K<sub>2</sub>NaIrH<sub>6</sub> (Fm-3m, #225), -1.6% equibiaxial strain in (110)
functional: PBEsol
min. optical phonon freq. at Γ (imag. as negative): 124.4 cm⁻¹
orientationally averaged electronic relative permittivity ε<sub>r</sub>,∞: 3.556
long-wavelength index of refraction (isotropic average): 1.886

Zn<sub>2</sub>SnSiO<sub>6</sub> (R3, #146)
functional: LDA
m<sub>e</sub>*: 0.26 m0

Cu<sub>3</sub>VS<sub>2</sub>Te<sub>2</sub> (Cmm2, #35)
functional: PET-MAD-S 1.6 (machine-learned potential)
bulk modulus K: 42 GPa

Mg<sub>6</sub>ZnO<sub>7</sub> (R-3m, #166)
functional: r²SCAN
average lattice thermal conductivity at room temperature: 17.49 W m⁻¹ K⁻¹
κ<sub>L</sub> perpendicular to c at room temperature: 20.88 W m⁻¹ K⁻¹
κ<sub>L</sub> along the c axis at room temperature: 10.73 W m⁻¹ K⁻¹
average lattice thermal conductivity of the isotopically pure crystal at room temperature: 18.60 W m⁻¹ K⁻¹

SrMgTi<sub>2</sub>SnO<sub>8</sub> (Cm, #8)
functional: rigid-ion Morse (force field)
min. optical phonon freq. at Γ (imag. as negative): 123.1 cm⁻¹

CuTaAl<sub>6</sub> (P4/mmm, #123), constrained to the TiTaAl<sub>6</sub> lattice
functional: HISS
calculated band gap: 0.00 eV

BaLaAgS3 (Cmcm), -1.5% uniaxial strain along [001]
functional: HSE06
min. optical phonon freq. at Γ (imag. as negative): 46.42 cm⁻¹

RbAlSi (P6<sub>3</sub>/mmc, #194)
functional: PBEsol
remark: doubtful
orientationally averaged electronic relative permittivity ε<sub>r</sub>,∞: 15.73
long-wavelength index of refraction (isotropic average): 3.966

AgHg2AlTe4 (I-42m), at 6 GPa
functional: HSE06
volume: 29.7 A^3/atom

Nb<sub>2</sub>RuCu (Fm-3m, #225)
functional: WC
average DOS within approximately ±0.2 eV of the Fermi level: 1.286 states/eV per atom
average Fermi velocity: 2.489 10⁵ m/s

HfNb<sub>2</sub>N (P4/nmm, #129), +3% equibiaxial strain in (001), other strain components zero
functional: PBEsol
min. optical phonon freq. at Γ (imag. as negative): 70.48 cm⁻¹

TiNbW₂N₄ (Pmm2, no. 25)
functional: r²SCAN
E<sub>form</sub>: -0.93 eV per atom

CaCdAsH (P6<sub>3</sub>mc, #186), +1% axial strain in the [11-20] direction
functional: r²SCAN
static relative permittivity: 16.0

VTa<sub>3</sub>CN<sub>3</sub> (P3m1, #156)
functional: PBEsol+DMFT
largest long-lived d-shell local moment in the paramagnetic state: 0.214 μB
maximum short-time (τ = 0) d-shell moment: 1.719 μB
mass enhancement factor: 1.132

ordered CdS₀.₂Se₀.₂Te₀.₆ (No. 160)
functional: HISS
calculated direct band gap: 1.330 eV
directional harmonic mean hole mass ⟨1/m<sub>h</sub>*⟩⁻¹: 0.291 m0

CsAgOsO<sub>4</sub> (I-4, #82)
functional: SCAN+rVV10
directional harmonic mean hole mass ⟨1/m<sub>h</sub>*⟩⁻¹: 2.984 m0

MgAl<sub>2</sub>O<sub>4</sub> (magnesium aluminate) (Cmcm, #63), +0.75% axial strain in the [100] direction
functional: PET-OMAD-S (machine-learned potential)
strain energy E<sub>s</sub>: 0.666 meV atom⁻¹
axial stress under uniaxial loading (tensile positive): 3.294 GPa

Na<sub>2</sub>CdTiO<sub>4</sub> (I-4, #82)
functional: r2SCAN+D3(BJ)
m<sub>e</sub>*: 0.65 m0

SiPtO4 (P2/m)
functional: r2SCAN-L
m<sub>e</sub>*: 0.72 m0

ordered Sc<sub>0.5</sub>In<sub>0.5</sub>N (R3m, #160), -1% equibiaxial strain in (0001)
functional: rSCAN
calculated band gap: 1.63 eV

TiTa<sub>3</sub>N<sub>4</sub> (P-6m2, #187)
functional: HSE06
average DOS within approximately ±0.2 eV of the Fermi level: 0.314 states/eV per atom

Al<sub>3</sub>N<sub>2</sub>As (I-4m2, #119), constrained to the Al<sub>3</sub>N<sub>2</sub>P lattice
functional: HSE06
min. optical phonon freq. at Γ (imag. as negative): 139.5 cm⁻¹

MgZnSeS (P1, #1), +1.2% equibiaxial strain in (001)
functional: PBEsol
min. optical phonon freq. at Γ (imag. as negative): 56.99 cm⁻¹
orientationally averaged electronic relative permittivity ε<sub>r</sub>,∞: 5.896
long-wavelength index of refraction (isotropic average): 2.428

P (phosphorus) (P2/m, #10), +1% axial strain in the [010] direction
functional: rVV10
remark: doubtful: the gap is so narrow that the bands may be crossed or inverted
calculated direct band gap: 0.170 eV
expt.: unstrained P (black, Cmce): band gap 0.34 eV (298 K, thermal gap)